Calculated properties

According to r²SCAN, an O atom (bonded to 3 In and 1 Ga; to 2 In and 1 Ga without the defect; 2.93 Å from the defect) at an O vacancy holding one H (charge +1; as H on metal; the missing O was bonded to 2 In, 1 Ga and 1 Zn; nearest metals Ga at 1.7 Å, In at 2.2 Å, In at 2.3 Å, Zn at 2.7 Å and Ga at 3.2 Å) in amorphous 3:1:1 indium-gallium-zinc oxide (remark: such values missed their lab check; a learned potential made the glass; includes a lasting rearrangement of the glass) has a ¹⁷O quadrupolar coupling constant C_Q of 3.50 MHz and an electric field gradient asymmetry parameter of 0.40. At the r²SCAN level, Co at the Ga position in α-gallium oxide [R3̄c] shows a Bader charge of the Co atom in charge state +2 of 1.76 e, a Bader charge of the Co atom in charge state +1 of 1.69 e, a Bader charge of the Co atom in charge state 0 of 1.50 e and a Bader charge of the Co atom in charge state -1 of 1.36 e. At the TASK level, substitutional C on the O site near the a-SiO₂/a-InGaZnO₄ interface, model 2 (3.4 Å into the a-InGaZnO₄ from interface 2) (remark: one site in one model; shallow levels aren't counted; includes a wider rearrangement of the stack; its depth differs with its charge) shows a thermodynamically stable charge state with E_F at the valence band maximum of amorphous InGaZnO₄ of 6 e and a most stable charge state when E_F lies at the CBM of a-InGaZnO₄ of -2 e. At the r²SCAN+rVV10 level, the reaction ZrCp(NMe2)3 → Zr(C5H5)(NMe2)2* + NMe2* (dissociative adsorption) on bare β-Si3N4(0001) (cell area 1.50 nm²) shows an equilibrium length of the product's newly created Zr-N bond of 2.41 Å and an equilibrium length of the product's newly created N-Si bond of 1.73 Å.